DFT results

r2SCAN ΔSCF on r2SCAN+rVV10 geometries gives a surface Zn atom (bonded to 4 O; 1.3 Å below the adsorbate-free surface's top heavy atom; one of 3 alike) beside reacted AlMe3 (split into C2H6Al (on O) and CH3 (on Zn)) on hydroxylated wurtzite ZnO(0001) (5.6 bridging OH/nm²) (0.92 nm⁻² coverage) (remark: its lab check passed, but had no case like this; the slab has an unscreened polarization field; the slab's own field lowers the top's lines by roughly 0.2 eV against the substrate's; other products may be lower) a Zn 2p3/2 binding energy shift relative to the substrate peak of 0.32 eV and a Zn 2p3/2 BE shift from the substrate line (initial-state part only) of 0.10 eV.
r2SCAN ΔSCF on r2SCAN+rVV10 geometries gives a C atom (in C9H17N2O3Zr; bonded to 3 H and N; one of 3 alike) of the adsorbed product of the step O-Zr(C5H5)(NMe2)2* + O3 → O-Zr(C5H5)(NMe2)(NMeCH2-OOOH)* (earlier: ZrCp(NMe2)3 binds at O-H and loses NMe2 as HNMe2) on α-cristobalite SiO2(101) slab with single (Q3) silanols at a coverage of 4.9 nm⁻² (0.61 nm⁻² coverage) (remark: not checked against measurements; the product may have lower forms) a C 1s BE shift vs. C bonded to 3 H and N in ZrCp(NMe2)3(g) of 0.45 eV, an initial-state part of the C 1s shift (relative to C bonded to 3 H and N in gaseous ZrCp(NMe2)3) of 0.95 eV and a ΔEFS(C 1s) relative to C bonded to 3 H and N in gaseous CpZr(NMe2)3 of -0.50 eV.
r2SCAN+rVV10 predicts that Hf-substituted perovskite SrZrO3 (4 Hf on Zr sites per 8 formula units) (one special quasirandom structure, stress-free, space group P-1) (remark: not checked against measurements) has a greatest distance of any O atom from its ideal site of 0.46 Å.
ωB97M-V/C-PCM//B3LYP-D4 gives the reaction of ClO⁻ with SiF2-Si in aqueous solution (Si-Si bond oxidation, (100)-like edge of a Si10 cage cluster capped with H) (+3 explicit H2O, 1 M etchant, 1-step oxidation) (remark: this method missed its lab check; in ωB97M-V/SMD it lies below a neighboring minimum, so is no barrier from that side) a Gibbs energy of the transition state relative to the separated reactants (2 Si-O bonds form, Si-Si breaks and O-Cl breaks, 25 °C) of 38.3 kJ/mol.
r2SCAN ΔSCF on r2SCAN+rVV10 geometries gives a Cl atom (in ClO2W; bonded to W) of reacted WO2Cl2 (split into ClO2W (on Cu) and Cl (on Cu)) on clean Cu(111) (1.14 nm⁻² coverage) (remark: its lab check passed, but had no case like this; other products may be lower) an EB(Cl 2p3/2) (EF = 0, calibrated to one experimental line) of 198.97 eV.
LAK on r2SCAN geometries predicts that an O atom (bonded to 1 In, 1 Ga and 1 Zn; 3.85 Å from the defect) at an O vacancy holding one H (charge -1; as H on metal; the missing O was bonded to 1 In, 1 Ga and 2 Zn; nearest metals Ga at 1.7 Å, Zn at 1.9 Å, Zn at 1.9 Å, In at 2.6 Å and Ga at 3.2 Å) in amorphous phase of In-Ga-Zn-O with 4:2:3 cation stoichiometry (remark: such values missed their lab check; a learned potential made the glass; metals trap two of the electrons, and in HSE06 such forms are almost never as stable as charge +1) has an oxygen-17 quadrupolar coupling C_Q of 3.80 MHz.
r²SCAN predicts that H_i in a-Ga-Sn-O (Ga:Sn = 1:1) (q = -1, H attached to an O that binds Sn at 2.14 Å and 2.22 Å, with the second-nearest O 1.65 Å from H) (remark: a learned potential made the glass; this method's wavenumbers just missed their lab check) has a ν_O-H (harmonic) of 2844 cm⁻¹, a length of the O–H bond of 1.011 Å and a QB(H) of 0.61 e.
r2SCAN+rVV10 predicts that layered hexagonal (held flat) ZnO with Na on 16.7% of the cation sites and Ga on 16.7% of the cation sites (stress-free, one quasi-random Zn32Na8Ga8O48 cell) has an average effective coordination number of O of 4.2 and an average bond length lav of O of 2.018 Å.